collision-limit rate theory on PBE0-D3(BJ)//ωB97X-D3(BJ) gives the gas-phase ligand exchange NiCl2 + Zn(C2H5)2 → Ni(C2H5)Cl + Zn(C2H5)Cl (remark: not checked against measurements; no saddle was found, and the real rate may be far lower; one step's saddle wasn't found in DFT; needs a change of spin, so may be far slower; the pair may be trapped as a complex) a singlet-channel upper bound on log₁₀[k∞(100 °C)/(cm³ molecule⁻¹ s⁻¹)] of -9.6, a singlet-channel upper bound on log₁₀[k∞(200 °C)/(cm³ molecule⁻¹ s⁻¹)] of -9.5, a singlet-channel upper bound on log₁₀[k∞(300 °C)/(cm³ molecule⁻¹ s⁻¹)] of -9.5 and a singlet-channel upper bound on log₁₀[k∞(400 °C)/(cm³ molecule⁻¹ s⁻¹)] of -9.5.
collision-limit rate theory on r2SCAN-D4//ωB97X-D3(BJ) gives gas-phase ligand exchange between NiCl₂ and Ga(CH₃)₃ to form Ni(CH₃)Cl and Ga(CH₃)₂Cl (remark: not checked against measurements; no saddle was found, and the real rate may be far lower; the pair may be trapped as a complex) a log10 k∞ at 100 °C (upper limit, k∞ in cm³ molecule⁻¹ s⁻¹) of -10.2, a log10 k∞ at 200 °C (upper limit, k∞ in cm³ molecule⁻¹ s⁻¹) of -9.9, a log10 k∞ at 300 °C (upper limit, k∞ in cm³ molecule⁻¹ s⁻¹) of -9.7 and a log10 k∞ at 400 °C (upper limit, k∞ in cm³ molecule⁻¹ s⁻¹) of -9.6.
collision-limit rate theory on ωB97M-V//ωB97X-D3(BJ) predicts that the gas-phase protolysis Mo(NH2)3Cl + NH3 → Mo(NH2)4 + HCl (remark: this method missed its lab check on rates; no saddle was found, and the real rate may be far lower; needs a change of spin, so may be far slower) has a singlet-channel upper bound on log₁₀[k∞(100 °C)/(cm³ molecule⁻¹ s⁻¹)] of -23.1, a singlet-channel upper bound on log₁₀[k∞(200 °C)/(cm³ molecule⁻¹ s⁻¹)] of -20.5, a singlet-channel upper bound on log₁₀[k∞(300 °C)/(cm³ molecule⁻¹ s⁻¹)] of -18.8 and a singlet-channel upper bound on log₁₀[k∞(400 °C)/(cm³ molecule⁻¹ s⁻¹)] of -17.6.
collision-limit rate theory on r2SCAN-D4//ωB97X-D3(BJ) gives the gas-phase protolysis Mo(NH2)Cl3 + NH3 → Mo(NH2)2Cl2 + HCl (remark: the same calculation in ωB97M-V missed its lab check on rates; no saddle was found, and the real rate may be far lower; the pair may be trapped as a complex) a log10 k∞ at 100 °C (upper limit, k∞ in cm³ molecule⁻¹ s⁻¹) of -18.0, a log10 k∞ at 200 °C (upper limit, k∞ in cm³ molecule⁻¹ s⁻¹) of -16.1, a log10 k∞ at 300 °C (upper limit, k∞ in cm³ molecule⁻¹ s⁻¹) of -14.9 and a log10 k∞ at 400 °C (upper limit, k∞ in cm³ molecule⁻¹ s⁻¹) of -14.0.
collision-limit rate theory on CCSD(T)//ωB97X-D3(BJ) predicts that the gas-phase insertion reaction of GeH₂ with HfF₄ giving Hf(GeH₂F)F₃ (remark: the same calculation in ωB97M-V missed its lab check on rates; no saddle was found, and the real rate may be far lower; may be far slower at low pressure; the bond is only partly broken in the product) has a log10 k∞ at 100 °C (upper limit, k∞ in cm³ molecule⁻¹ s⁻¹) of -9.5, a log10 k∞ at 200 °C (upper limit, k∞ in cm³ molecule⁻¹ s⁻¹) of -9.5, a log10 k∞ at 300 °C (upper limit, k∞ in cm³ molecule⁻¹ s⁻¹) of -9.5 and a log10 k∞ at 400 °C (upper limit, k∞ in cm³ molecule⁻¹ s⁻¹) of -9.5.
collision-limit rate theory on PW6B95-D3(BJ)//ωB97X-D3(BJ) predicts that the gas-phase ligand exchange WH3Cl3 + BH3 → WH4Cl2 + BH2Cl (remark: not checked against measurements; no saddle was found, and the real rate may be far lower; the path was sought to a higher form of the product, so it may be slower) has a log10 k∞ at 100 °C (upper limit, k∞ in cm³ molecule⁻¹ s⁻¹) of -9.6, a log10 k∞ at 200 °C (upper limit, k∞ in cm³ molecule⁻¹ s⁻¹) of -9.4, a log10 k∞ at 300 °C (upper limit, k∞ in cm³ molecule⁻¹ s⁻¹) of -9.3 and a log10 k∞ at 400 °C (upper limit, k∞ in cm³ molecule⁻¹ s⁻¹) of -9.2.
collision theory for hard spheres 5 Å across gives the gas-phase oxidative-addition pathway from IrH(PF₃)₃ + HI to IrH₂I(PF₃)₃ (remark: not checked against measurements; no saddle was found, and the real rate may be far lower; one step's saddle wasn't found in DFT; may be far slower at low pressure) a log10 k∞ at 100 °C (upper limit, k∞ in cm³ molecule⁻¹ s⁻¹) of -9.7, a log10 k∞ at 200 °C (upper limit, k∞ in cm³ molecule⁻¹ s⁻¹) of -9.6, a log10 k∞ at 300 °C (upper limit, k∞ in cm³ molecule⁻¹ s⁻¹) of -9.6 and a log10 k∞ at 400 °C (upper limit, k∞ in cm³ molecule⁻¹ s⁻¹) of -9.5.
collision theory for hard spheres 5 Å across predicts that the gas-phase oxidative-addition pathway from RhCl(PF₃) + PH₃ to RhH(PH₂)Cl(PF₃) (remark: not checked against measurements; no saddle was found, and the real rate may be far lower; needs a change of spin, so may be far slower; another path, which needs no crossing of spins, may set the rate; may be far slower at low pressure) has a singlet-channel upper bound on log₁₀[k∞(100 °C)/(cm³ molecule⁻¹ s⁻¹)] of -9.4, a singlet-channel upper bound on log₁₀[k∞(200 °C)/(cm³ molecule⁻¹ s⁻¹)] of -9.3, a singlet-channel upper bound on log₁₀[k∞(300 °C)/(cm³ molecule⁻¹ s⁻¹)] of -9.3 and a singlet-channel upper bound on log₁₀[k∞(400 °C)/(cm³ molecule⁻¹ s⁻¹)] of -9.3.